Calculated properties

non-polar orthorhombic (Pbcn) Hf0.5Zr0.5O2 with Ti on 25% of the cation sites, stress-free, one quasi-random Hf12Zr12Ti8O64 cell by DFT-r2SCAN (remark: not checked against measurements) → calculated band gap (counting any defect levels) 3.62 eV
polar orthorhombic (Pca21) HfO2 with Ce on 12.5% of the cation sites, stress-free, one quasi-random Hf28Ce4O64 cell, lowest unconstrained path found for polarization reversal in 32 formula units by HSE06 on r2SCAN+rVV10 geometries → calculated band gap (at the transition state) 3.95 eV
polar orthorhombic (space group No. 29) ZrO2 co-substituted with Y (12.5% of cation sites) and Ce (6.25% of cation sites) plus compensating O-site vacancies (3.12% of O sites), zero stress, one Zr26Y4Ce2O62 special quasirandom structure (SQS) by HSE06 on r2SCAN+rVV10 geometries (remark: not checked against measurements; the polar phase is strongly distorted) → calculated band gap (counting any defect levels) 3.58 eV
TiO2/ZrO2 superlattice (rutile phase, (101) stacking), (m, n) = (2, 1) cation layers, stress σ = 0, space group P21/c by HSE06 on r2SCAN+rVV10 geometries (remark: not checked against measurements; the rutile cell can't hold a distortion that may lower it) → calculated band gap 3.78 eV
rutile TiO2 with 4 Ga for Ti and 4 Ta for Ti in 8 formula units, lowest arrangement found, stress-free, space group P-421m by DD-PBE0 on r2SCAN+rVV10 geometries (remark: not checked against measurements) → calculated band gap 4.24 eV
antipolar o-Hf0.5Zr0.5O2 (Pbca) with 6.25% Ga cation substitution compensated by 1.56% vacancies on the O sublattice, in-plane cell vectors of the polar phase's (001) plane scaled by +3% biaxial strain, own orientation of lowest energy, one special quasi-random Hf15Zr15Ga2O63 cell by HSE06 on r2SCAN+rVV10 geometries (remark: not checked against measurements) → calculated band gap (counting any defect levels) 5.21 eV
polar orthorhombic (Pca21) HfO2 with Al on 6.25% of the cation sites and compensating vacancies on 1.56% of the O sites, clamped to the polar phase's (001) plane at -2% biaxial strain, in its own lowest orientation, one quasi-random Hf30Al2O63 cell by DFT-PBEsol (remark: not checked against measurements) → calculated band gap (counting any defect levels) 3.76 eV
wurtzite GaN, 180° domain wall, (11-20) wall plane, a-plane (armchair) inversion domain boundary, +1% basal-plane biaxial strain by HSE06 on r2SCAN+rVV10 geometries (remark: not checked against measurements; small changes of the gap are unreliable) → calculated band gap (of a single domain, on the supercell's k-mesh) 3.10 eV, calculated band gap (with the walls, on the supercell's k-mesh) 3.08 eV, valence band edge relative to a single domain's 0.05 eV, conduction band edge relative to a single domain's 0.03 eV
Hf-substituted rutile TiO2 (1 Hf_Ti per 8-f.u. cell), C2/m phase, (110) film, biaxial strain of 0% by DD-PBE0 on r2SCAN+rVV10 geometries (remark: not checked against measurements; for one orientation of the dopants) → calculated band gap 3.23 eV
antipolar orthorhombic (Pbca) HfO2 with Zr on 25% of the cation sites, with the dopants filling adjacent cation planes in turn, normal to the polar phase's b axis, stress-free, Hf24Zr8O64 cell by HSE06 on r2SCAN+rVV10 geometries → calculated band gap (counting any defect levels) 5.84 eV
Pbcn-phase HfO2 with Ba substituting 3.12% of the cations, compensated by O vacancies at 1.56% of O sites, in-plane cell vectors of the polar phase's (001) plane scaled by -1% biaxial strain, own orientation of lowest energy, one special quasi-random Hf31BaO63 cell by HSE06 on r2SCAN+rVV10 geometries (remark: not checked against measurements) → calculated band gap (counting any defect levels) 5.64 eV
Sr-doped polar orthorhombic Hf0.5Zr0.5O2 (Pca2₁) with Sr on 9.38% of cation sites and charge-compensating vacancies on 4.69% of O sites, zero stress, one Zr15Hf14Sr3O61 special quasirandom structure (SQS) by HSE06 on r2SCAN+rVV10 geometries (remark: not checked against measurements) → calculated band gap (counting any defect levels) 5.17 eV